DFT results

Au5/Ru(0001), not reacted with the substrate by RPBE (remark: the same calculation in r2SCAN+rVV10 missed its lab check; a larger cell may hold a lower, longer shape) => energy of the heaped or upright form less the flat-lying form 0.31 eV
Ni_6 supported on bare W$_2$N(001) with the tetragonal β-Mo$_2$N structure, not reacted with the substrate by r2SCAN+rVV10 (remark: this method missed its lab check; rests on an intact structure that is metastable against reacting with the surface; the slab's magnetism may be an artefact; the surface is metastable, as it has a lower form; the flat form isn't level) => energy of the heaped or upright form less the flat-lying form 2.19 eV
Ag4/Cu(111), not reacted with the substrate by RPBE (remark: the same calculation in r2SCAN+rVV10 missed its lab check) => energy of the heaped or upright form less the flat-lying form 0.35 eV
a 2-atom Co cluster on Si(111), with one CH3 on each top Si atom, unreacted with the surface by r2SCAN+rVV10 (remark: this method missed its lab check; may include a change of the surface itself; an atom lies within the surface; a much lower form may have been missed; the flat form isn't level) => energy of the heaped or upright form less the flat-lying form 4.16 eV
Mo3 cluster adsorbed on clean AlN(10-10), not reacted with the substrate by rev-vdW-DF2 (remark: the same calculation in r2SCAN+rVV10 missed its lab check) => energy of the heaped or upright form less the flat-lying form 1.23 eV
Co_6 cluster on monolayer WS$_2$, not reacted with the substrate by PBEsol (remark: the same calculation in r2SCAN+rVV10 missed its lab check; rests on an intact structure that is metastable against reacting with the surface) => energy of the heaped or upright form less the flat-lying form -2.56 eV
a 4-atom Co cluster on bare MgO(100), unreacted with the surface by rev-vdW-DF2 (remark: the same calculation in r2SCAN+rVV10 missed its lab check; the flat form isn't level) => energy of the heaped or upright form less the flat-lying form -0.57 eV
supported Pd_2 cluster on hydroxylated α-Al$_2$O$_3$(0001) at a bridging-OH density of 15.3 nm⁻², not reacted with the substrate by PBEsol (remark: the same calculation in r2SCAN+rVV10 missed its lab check) => energy of the heaped or upright form less the flat-lying form 0.24 eV
5-atom platinum nucleus on clean θ-TaN(0001) (Ta-terminated), not reacted with the substrate by RPBE (remark: the same calculation in r2SCAN+rVV10 missed its lab check) => energy of the heaped or upright form less the flat-lying form 2.41 eV
Pd_5 on TiN(111) whose next N layer is fully replaced by NH, not reacted with the substrate by PBEsol (remark: the same calculation in r2SCAN+rVV10 missed its lab check; a lower flat form between the capping groups may have been missed; an idealized termination) => energy of the heaped or upright form less the flat-lying form -1.65 eV
a 6-atom Ru cluster on Rh(111), unreacted with the surface by PBEsol (remark: the same calculation in r2SCAN+rVV10 missed its lab check; its magnetic state differs between methods) => energy of the heaped or upright form less the flat-lying form 0.98 eV
cluster of 6 Pt atoms on the clean β-Si$_3$N$_4$(0001) surface, not reacted with the substrate by HSE06+D3(BJ)//r2SCAN+rVV10 (remark: the same calculation in r2SCAN+rVV10 missed its lab check; the surface is metastable, as it has a lower form; the flat form isn't level) => energy of the heaped or upright form less the flat-lying form 1.43 eV
1T-HfS$_2$-monolayer-supported W4 cluster, not reacted with the substrate by rev-vdW-DF2 (remark: the same calculation in r2SCAN+rVV10 missed its lab check; rests on an intact structure that is metastable against reacting with the surface; the flat form isn't level) => energy of the heaped or upright form less the flat-lying form -0.25 eV
Bi4 cluster adsorbed on the clean (-111) surface of monoclinic HfO$_2$, not reacted with the substrate by HSE06+D3(BJ)//r2SCAN+rVV10 (remark: the same calculation in r2SCAN+rVV10 missed its lab check) => energy of the heaped or upright form less the flat-lying form -0.68 eV
Al_6 cluster on monolayer MoS$_2$, not reacted with the substrate by PBEsol (remark: the same calculation in r2SCAN+rVV10 missed its lab check; a larger cell may hold a lower, longer shape) => energy of the heaped or upright form less the flat-lying form -0.76 eV
Co6/Ta(110), not reacted with the substrate by RPBE (remark: the same calculation in r2SCAN+rVV10 missed its lab check; its magnetic state differs between methods) => energy of the heaped or upright form less the flat-lying form 1.07 eV
Cu3 cluster adsorbed on clean GaAs(110), not reacted with the substrate by PBEsol (remark: the same calculation in r2SCAN+rVV10 missed its lab check; an atom lies within the surface) => energy of the heaped or upright form less the flat-lying form -0.04 eV
Cu_2 cluster on monolayer MoSe$_2$, not reacted with the substrate by PBEsol (remark: the same calculation in r2SCAN+rVV10 missed its lab check) => energy of the heaped or upright form less the flat-lying form 0.03 eV
a 3-atom Cu cluster on α-cristobalite SiO2(101) with 4.9 NH2 per nm², unreacted with the surface by r2SCAN+rVV10 (remark: this method missed its lab check; may include a change of the surface itself; the surface is metastable, as it has a lower form; the flat form isn't level) => energy of the heaped or upright form less the flat-lying form -0.08 eV
a 5-atom In cluster on bare ZrN(100), unreacted with the surface by r2SCAN+rVV10 (remark: this method missed its lab check; the program warned about an electronic state) => energy of the heaped or upright form less the flat-lying form 0.49 eV
a 2-atom Au cluster on Ir(111), unreacted with the surface by r2SCAN+rVV10 (remark: this method missed its lab check) => energy of the heaped or upright form less the flat-lying form 1.57 eV
Co6/Ag(111), not reacted with the substrate by r2SCAN+rVV10 (remark: this method missed its lab check) => energy of the heaped or upright form less the flat-lying form -0.09 eV
Mo6 cluster adsorbed on clean GaN(10-10), not reacted with the substrate by rev-vdW-DF2 (remark: the same calculation in r2SCAN+rVV10 missed its lab check; a larger cell may hold a lower, longer shape; the flat form isn't level) => energy of the heaped or upright form less the flat-lying form 0.39 eV
In_6 cluster on monolayer WSe$_2$, not reacted with the substrate by HSE06+D3(BJ)//r2SCAN+rVV10 (remark: the same calculation in r2SCAN+rVV10 missed its lab check) => energy of the heaped or upright form less the flat-lying form 0.26 eV
adsorbed Rh3 cluster on otherwise adsorbate-free wurtzite ZnO(10-10), not reacted with the substrate by r2SCAN+rVV10 (remark: this method missed its lab check) => energy of the heaped or upright form less the flat-lying form 1.09 eV
Ni4/W(110), not reacted with the substrate by RPBE (remark: the same calculation in r2SCAN+rVV10 missed its lab check) => energy of the heaped or upright form less the flat-lying form 1.70 eV
1T-PtSe$_2$-monolayer-supported Al4 cluster, not reacted with the substrate by HSE06+D3(BJ)//r2SCAN+rVV10 (remark: the same calculation in r2SCAN+rVV10 missed its lab check; rests on an intact structure that is metastable against reacting with the surface; the flat form isn't level) => energy of the heaped or upright form less the flat-lying form 0.13 eV
Ag6/Mo(110), not reacted with the substrate by PBEsol (remark: the same calculation in r2SCAN+rVV10 missed its lab check) => energy of the heaped or upright form less the flat-lying form 0.98 eV
a 5-atom Co cluster on bare RuO2(110), unreacted with the surface by PBEsol (remark: the same calculation in r2SCAN+rVV10 missed its lab check; the slab's magnetism may be an artefact) => energy of the heaped or upright form less the flat-lying form -0.55 eV
Ti4 cluster adsorbed on clean TiC(100), not reacted with the substrate by PBEsol (remark: the same calculation in r2SCAN+rVV10 missed its lab check; rests on an intact structure that is metastable against reacting with the surface) => energy of the heaped or upright form less the flat-lying form 1.54 eV